Formula & Space group & System & Theory & Remark & Surface formation energy [J/m²] \\
\hline
RhMn$_{2}$ & #63 & (010) surface plane & r2SCAN & - & 2.0 \\
orthorhombic SnCaO$_{3}$ & - & (121) surface plane & r2SCAN & - & 1.4 \\
Co$_{4}$Fe$_{5}$Ge & #12 & (001) surface plane & r2SCAN & - & 2.5 \\
chalcopyrite-type ZnSiP$_{2}$ & - & (102) surface plane & r2SCAN+rVV10 & - & 1.2 \\
CdIn4P4Se & R3m & (11-26) surface & r2SCAN+rVV10 & - & 0.9 \\
Al$_{3}$CuSb$_{2}$Se$_{2}$ & #115 & (001) surface plane & r2SCAN & - & 0.3 \\
SrW2O6 & Pnma & (101) surface & r2SCAN & - & 1.0 \\
chalcopyrite Ga2AsP & I-42d & (102) surface & r2SCAN+rVV10 & - & 0.9 \\
La$_{3}$B$_{2}$N$_{4}$ & #71 & (121) surface plane & r2SCAN & - & 1.1 \\
Ca$_{4}$SiO$_{6}$ & #167 & (12$\bar{3}$2) surface plane & r2SCAN & - & 1.1 \\
Ru$_{3}$Co & #65 & (021) surface plane & r2SCAN & - & 2.4 \\
La$_{2}$H$_{3}$O & #224 & (111) surface plane & r2SCAN+rVV10 & - & 0.7 \\
MgAg$_{2}$SiS$_{4}$ & #7 & (011) surface plane & r2SCAN+rVV10 & perhaps lowered by a distortion & 0.5 \\
ZnMg$_{3}$Y$_{4}$ & #123 & (104) surface plane & r2SCAN & - & 1.0 \\
MgSn2O5 & Cmcm & (110) surface & r2SCAN & - & 0.9 \\
orthorhombic TiLa$_{2}$O$_{5}$ & - & (010) surface plane & r2SCAN+U+rVV10 & - & 1.0 \\
TaRuSr$_{2}$O$_{6}$ & #123 & (001) surface plane & r2SCAN & - & 1.2 \\
Cr$_{2}$MnK$_{2}$S$_{6}$ & #8 & (001) surface plane & r2SCAN & may be polar & 0.9 \\
PdRb$_{2}$P$_{2}$ & #63 & (130) surface plane & r2SCAN & may be polar & 0.4 \\
AgYF$_{4}$ & #123 & (100) surface plane & r2SCAN & - & 0.5 \\
Pd$_{21}$Ge$_{8}$ & #88 & (101) surface plane & r2SCAN & - & 1.4 \\
ScZrN2 & P4/mmm & (001) surface & r2SCAN & - & 1.6 \\
HfNi$_{2}$Sb & #194 & (10$\bar{1}$3) surface plane, spin-restricted & r2SCAN & - & 1.7 \\
Al$_{9}$Pt$_{3}$Ca$_{2}$ & #63 & (100) surface plane & r2SCAN & - & 1.4 \\